Simulation summary

formula	space group	method	MLIP-optimized volume [Å³ per atom]	formation energy after relaxation with a machine-learned potential only [eV atom⁻¹]	distance to the convex hull for the structure optimised solely with a machine-learnt potential [meV per atom]
Fe5Ni2Mg5O7	P4/mmm, no. 123	a learned potential, which relaxed it where DFT didn't	9.91	-1.902	72
LaK3Sb2	I-42d, no. 122	a learned potential, which relaxed it where DFT didn't	38.50	-0.518	286
AuYTe2	C2/m, no. 12	a learned potential, which relaxed it where DFT didn't	29.58	-0.923	138
Nb3Co3Cs2Te12	P1, no. 1	a learned potential, which relaxed it where DFT didn't	32.45	-0.519	47
SnB6O4N4	P1, no. 1	the learned potential PET-MAD, at its own relaxed structure and not DFT's	10.89	-1.732	53
KAg3F6	C2/m	the learned potential PET-MAD, at its own relaxed structure and not DFT's	19.12	-1.528	131
BiOHF2	P212121, no. 19	the learned potential PET-MAD, at its own relaxed structure and not DFT's	11.97	-1.943	22
Ir3Os3Hf2	P63/mmc, no. 194	the learned potential PET-MAD, at its own relaxed structure and not DFT's	15.36	-0.435	185
WNaSbO6	P21, no. 4	the learned potential PET-MAD, at its own relaxed structure and not DFT's	12.11	-1.981	33
TiAlLiO4	Pmc21, no. 26	a learned potential, which relaxed it where DFT didn't	9.35	-3.150	44
Pb2TlKS3	P21/m, no. 11	a learned potential, which relaxed it where DFT didn't	28.29	-0.602	38
Ti7Nb2C6	R-3	a learned potential, which relaxed it where DFT didn't	12.18	-0.748	51